Al5NP4 (R3m, No. 160) was studied in PBEsol, where its directional harmonic mean hole mass ⟨1/mh*⟩⁻¹ equals 0.370 m_e, its Hill shear modulus equals 42.06 GPa, its VRH-averaged elastic modulus E equals 110.0 GPa, its single-crystal elastic constant C11 equals 147.1 GPa and its single-crystal elastic constant C12 equals 71.16 GPa.